Calculated properties

crystal & space group & system & theory & result \\
\hline
ordered In0.25Al0.75N & P3m1, no. 156 & - & r2SCAN meta-GGA & m_e* 0.30 m0 \\
Zn4ZrP2As2 & P4/mmm, no. 123 & ε_biax = +2% in the (001) plane, all other strains zero & DFT (PBE) & DOS near E_F (about ±0.2 eV) 0.162 states/eV per atom \\
NbTi3O8 & C2/m & -3% biaxial strain in the (001) plane, other dimensions held & DFT (PBEsol) & strain energy E_s 33.08 meV atom⁻¹; average in-plane stress (σ_xx + σ_yy)/2 (tensile > 0) -16.07 GPa \\
CaMn2P2 & P-3m1, no. 164 & at the lattice parameters of SrMn2P2 & DFT (PBEsol) & net spin moment 0.74 Bohr magnetons per atom \\